Cu2DySi2 (space group No. 139), uniaxial strain ∥ [001]: +2%, transverse dimensions constant by DFT-PBEsol (remark: doubtful: the run may have ended in a false, metastable or unconverged electronic or spin state) → density of states within about 0.2 eV of the Fermi level 1.877 states/eV per atom, spin polarisation near the Fermi level -86.21 %, largest spin moment on one atom 4.664 μB, energy relative to the unstrained cell 18.34 meV/atom [experiment: unstrained Cu2DySi2 (I4/mmm): ordered moment = 8.3 μB (for Dy)]
KMoBr<sub>6</sub> (space group R-3m), on the lattice of RbMoBr6 by AM05 → density of states within about 0.2 eV of the Fermi level 0.691 states/eV per atom, spin polarisation near the Fermi level 98.86 %, largest spin moment on one atom 0.839 μB